Calculated properties

## Ga4ZnAs4S (space group R3m)
Boltzmann equation in r2SCAN results
share of the lattice thermal conductivity that is tunnelling between modes at 300 K by the Boltzmann equation in r2SCAN: 0.88 %
ratio of the best direction's lattice thermal conductivity to the worst's at 300 K by the Boltzmann equation in r2SCAN: 1.30
lattice thermal conductivity in its worst direction at 300 K by the Boltzmann equation in r2SCAN: 17.09 W/(m K)
mean width of the phonons, as a share of their frequency, at 300 K by the Boltzmann equation in r2SCAN: 1.05 %
mean lattice thermal conductivity in r2SCAN at 300 K: 20.55 W/(m K)